When the AbA BcB AbA BcB polytype of 4-layer MoS2 (stacking order: bottom → top, anions: uppercase) is calculated with r2SCAN+rVV10 (remark: not checked against measurements), the fraction of the CBM state localized on layer 1 from the bottom is 0.00 %, the fraction of the CBM state localized on layer 2 from the bottom is 0.00 %, the fraction of the CBM state localized on layer 3 from the bottom is 100 % and the fraction of the CBM state localized on layer 4 from the bottom is 0.00 %.